bare Mo(110), reaction [C5H7O2]* + Mo(PhEt)2 → [C5H7O2]Mo(PhEt)* + PhEt (Mo(PhEt)2 = bis(ethylbenzene)molybdenum) at a full inhibitor layer of acetylacetone (enol) (bound by Hacac → C5H7O2* + ½ H2; 3.3 per nm²), 1.54 nm² cell by optB88-vdW//r2SCAN+rVV10 (remark: not checked against measurements; from a constrained structure, not a true saddle; the true top may be higher) → transition-state energy (relative to the separated reactants) 0.71 eV, activation barrier (from the adsorbed state) 1.64 eV
amorphous Si₃N₄ with 4.3 NH₂ and 4.3 NH per 100 Å² of surface, reaction N-H* + Hf(NEtMe)4 → N-Hf(NEtMe)3* + HNEtMe (Hf(NEtMe)4 = tetrakis(ethylmethylamido)hafnium) at a full inhibitor layer of acetylacetone (enol) (bound by Hacac + NH2* → C5H7O2* + NH3; 3.4 per nm²), 1.16 nm² supercell by HSE06-D3(BJ)//r2SCAN+rVV10 (remark: not checked against measurements; from a constrained structure, not a true saddle; its edge-sharing tetrahedra may be unusually reactive; one patch of a glass that a learned potential made; the slab has a lower form) → transition-state energy (relative to the separated reactants) 7.17 eV, activation barrier (from the adsorbed state) 7.96 eV, shift of the transition-state energy by the inhibitor (inhibited less uninhibited surface, each at its best site) 8.07 eV
bare W(110), reaction [C5H4N]* + Hf(MeCp)2Me(OMe) → Me* + [C5H4N]Hf(MeCp)2(OMe)* (Hf(MeCp)2Me(OMe) = methoxo(methyl)bis(methylcyclopentadienyl)hafnium) at a full inhibitor layer of pyridine (bound by pyridine → C5H4N* + ½ H2; 4.7 per nm²), 1.48 nm² cell by rev-vdW-DF2//r2SCAN+rVV10 (remark: not checked against measurements; from a constrained structure, not a true saddle) → transition-state energy (relative to the separated reactants) 3.63 eV, activation barrier (from the adsorbed state) 4.23 eV
amorphous SiO2 with 4.1 OH per nm², reaction O-[C4H12NSi]* + HfCpCl3 → O-Hf(C5H5)Cl2* + [C4H12NSi]Cl (HfCpCl3 = trichloro(cyclopentadienyl)hafnium) at a full inhibitor layer of bis(dimethylamino)dimethylsilane (bound by SiMe2(NMe2)2 + H* → SiC4H12N* + C2H7N; 2.1 per nm²), less one molecule per cell,, 1.45 nm² cell by ωB97M-V//r2SCAN+rVV10 (remark: not checked against measurements; one patch of a glass that a learned potential made; the reference layer relaxed to a lower form; the slab has a lower form) → transition-state energy (relative to the separated reactants) 0.81 eV, activation barrier (from the adsorbed state) 1.61 eV, reaction energy (from the separated reactants to the adsorbed products) -0.11 eV, reaction energy (from the separated reactants to the separated products) 0.23 eV
Cu(111) (clean surface), reaction Ru(tmm)(CO)3 → Ru(tmm)(CO)2* + CO* (Ru(tmm)(CO)3 = tricarbonyl(trimethylenemethane)ruthenium) at a full inhibitor layer of butylamine (bound by BuNH2 → C4H10N* + ½ H2; 6.1 per nm²), 1.48 nm² supercell by rev-vdW-DF2//r2SCAN+rVV10 (remark: not checked against measurements; a surface atom is drawn up, over an unknown barrier; from a constrained structure, not a true saddle) → transition-state energy (relative to the separated reactants) 4.70 eV, activation barrier (from the adsorbed state) 4.94 eV, shift of the transition-state energy by the inhibitor (inhibited less uninhibited surface, each at its best site) 4.76 eV
bare Ru(0001), reaction [C2H3O2]* + Ta(NMe2)5 → NMe2* + [C2H3O2]Ta(NMe2)4* (Ta(NMe2)5 = pentakis(dimethylamido)tantalum) at a full inhibitor layer of acetic acid (bound by AcOH → C2H3O2* + ½ H2; 7.6 per nm²), less one molecule per cell,, 1.57 nm² cell by optB88-vdW//r2SCAN+rVV10 (remark: not checked against measurements; from a constrained structure, not a true saddle) → transition-state energy (relative to the separated reactants) 3.01 eV, activation barrier (from the adsorbed state) 3.82 eV
organosilicate glass (SiCOH) with two methyl groups to three Si (modelled as Si27C18O45H54), reaction Si-CH3 + H2O → Si-OH + CH4 of one molecule with one Si-CH3 bond, at one 1.84 Å bond picked for a low product, with the attacked Si bonded to 3 O and 1 C, and the leaving C to 3 H and 1 Si at angles of 107°, 112° and 113° to the bond by rev-vdW-DF2 on r2SCAN+rVV10 geometries (remark: barely checked against measurements; the glass is a bond-switching model; probably about 0.2 eV too low, to judge by coupled cluster on molecules) → transition-state energy (relative to the free gas and the empty glass) 1.92 eV, activation barrier (from the molecule's lowest state beside the bond) 2.06 eV
chlorine-passivated Si₀.₅Ge₀.₅(100)-(2×1) surface with a single Cl on every dimer atom, reaction Cl* + Si2H6 → SiH3* + SiH3Cl, 1.22 nm² supercell by optB88-vdW//r2SCAN+rVV10 (remark: r2SCAN+rVV10 missed its lab check on barriers; one random arrangement of the alloy) → transition-state energy (relative to the separated reactants) 1.37 eV
bare TiN(100), reaction Ru(tmm)(CO)3 → Ru(tmm)(CO)2* + CO* (Ru(tmm)(CO)3 = tricarbonyl(trimethylenemethane)ruthenium) at a full inhibitor layer of methanethiol (bound by MeSH → CH3S* + ½ H2; 6.2 per nm²), 1.78 nm² cell by rev-vdW-DF2//r2SCAN+rVV10 (remark: not checked against measurements; from a constrained structure, not a true saddle) → transition-state energy (relative to the separated reactants) 1.31 eV, activation barrier (from the adsorbed state) 1.70 eV, shift of the transition-state energy by the inhibitor (inhibited less uninhibited surface, each at its best site) 1.61 eV
amorphous Al2O3 with 7.2 OH per nm², reaction O-H* + MoCl5 → O-MoCl4* + HCl at a full inhibitor layer of butylsilane (bound by SiH3(nBu) + H* → SiC4H11* + H2; 2.7 per nm²), less one molecule per cell,, 1.11 nm² cell by rev-vdW-DF2//r2SCAN+rVV10 (remark: not checked against measurements; one patch of a glass that a learned potential made; the slab has a lower form) → transition-state energy (relative to the separated reactants) -0.11 eV, activation barrier (from the adsorbed state) 1.03 eV, shift of the transition-state energy by the inhibitor (inhibited less uninhibited surface, each at its best site) 0.90 eV, reaction energy (from the separated reactants to the adsorbed products) -0.54 eV, reaction energy (from the separated reactants to the separated products) -0.44 eV
amorphous HfO2 with 6.7 OH per nm², reaction O-H* + HfCl4 → O-HfCl3* + HCl at a full inhibitor layer of bis(dimethylamino)dimethylsilane (bound by SiMe2(NMe2)2 + H* → SiC4H12N* + C2H7N; 1.7 per nm²), 1.19 nm² cell by HSE06-D3(BJ)//r2SCAN+rVV10 (remark: not checked against measurements; one patch of a glass that a learned potential made) → transition-state energy (relative to the separated reactants) -0.88 eV, activation barrier (from the adsorbed state) 1.57 eV, shift of the transition-state energy by the inhibitor (inhibited less uninhibited surface, each at its best site) 0.89 eV
a-TiO₂ slab with 4.1 surface OH per nm², reaction O-H* + Ru(tmm)(CO)3 → O-Ru(CO)3(tmm·H)* (Ru(tmm)(CO)3 = tricarbonyl(trimethylenemethane)ruthenium) at a full inhibitor layer of (dimethylamino)trimethylsilane (bound by SiMe3(NMe2) + H* → SiC3H9* + C2H7N; 3.4 per nm²), less one molecule per cell,, 1.46 nm² supercell by optB88-vdW//r2SCAN+rVV10 (remark: not checked against measurements; one patch of a glass that a learned potential made) → transition-state energy (relative to the separated reactants) -0.08 eV, activation barrier (from the adsorbed state) 0.68 eV, shift of the transition-state energy by the inhibitor (inhibited less uninhibited surface, each at its best site) -0.18 eV, reaction energy (from the separated reactants to the adsorbed products) -1.04 eV
Cu2O(100) with 5.6 bridging OH per nm² (a model of copper's native oxide), reaction [C2H5O]* + HfCl4 → Cl* + [C2H5O]HfCl3 at a full inhibitor layer of ethanol (bound by EtOH + OH* → C2H5O* + H2O; 5.6 per nm²), 1.43 nm² cell by r2SCAN+rVV10 (remark: not checked against measurements; a higher saddle may lie on the way; an unconfirmed saddle) → transition-state energy (relative to the separated reactants) 0.39 eV, activation barrier (from the adsorbed state) 0.75 eV
glassy SrTiO₃, reaction Ti-O + H2O → Ti-OH + H-O of one molecule with one Ti-O bond, attack on the Ti of one TiO5 unit, at a 1.96 Å bond selected for a low-lying product, leaving O shared by 2 Ti and 1 Sr at 103° and 121° to that bond by r2SCAN on r2SCAN+rVV10 geometries (remark: barely checked against measurements; a learned potential made the glass; other bonds change too; probably about 0.2 eV too low, to judge by coupled cluster on molecules; the search is unsure in glasses with a metal; the attacked bond doesn't fully break) → transition-state energy (relative to the free gas and the empty glass) 0.67 eV, activation barrier (from the molecule's lowest state beside the bond) 0.45 eV
amorphous ZrSiO4, reaction Zr-O + H2O → Zr-OH + H-O of one molecule with one Zr-O bond, at one 2.07 Å bond picked for a low transition state, with the attacked Zr bonded to 5 O, and the leaving O to 3 Zr at angles of 99° and 155° to the bond by PBE0-D3(BJ) on r2SCAN+rVV10 geometries (remark: barely checked against measurements; a learned potential made the glass; other bonds change too; probably about 0.2 eV too low, to judge by coupled cluster on molecules; the search is unsure in glasses with a metal; the attacked bond doesn't fully break) → transition-state energy (relative to the free gas and the empty glass) -0.81 eV, activation barrier (from the molecule's lowest state beside the bond) 0.46 eV
wurtzite CoO(0001) with 5.7 bridging OH per nm² (a model of native cobalt oxide), reaction O-H* + Ru(EtCp)2 → O-Ru(EtCp)* + EtCpH (Ru(EtCp)2 = bis(ethylcyclopentadienyl)ruthenium) at a full inhibitor layer of acetic acid (bound by AcOH + OH* → C2H3O2* + H2O; 5.7 per nm²), less one molecule per cell,, 1.40 nm² supercell by rev-vdW-DF2//r2SCAN+rVV10 (remark: not checked against measurements; from a constrained structure, not a true saddle; this method nearly closes the oxide's gap) → transition-state energy (relative to the separated reactants) 2.84 eV, activation barrier (from the adsorbed state) 3.49 eV, shift of the transition-state energy by the inhibitor (inhibited less uninhibited surface, each at its best site) 1.80 eV